Computed values

RPBE//r2SCAN+rVV10 run on α-quartz SiO2(0001), fully dehydroxylated, Si–O–Si bridged, etch step (*O)3SiF + HF(g) + H2O(g) → (*O)2SiF2 + *OH + H2O(g) (HF breaking the Si-O back bond, with H2O as the proton's relay; once the site has reacted with 1 HF), 1.44 nm² surface cell (remark: r2SCAN+rVV10 missed its lab check on barriers) finished: activation barrier (from the adsorbed state) = 0.83 eV, transition-state energy (relative to the separated reactants) = 0.54 eV, reverse barrier (from the adsorbed products) = 0.22 eV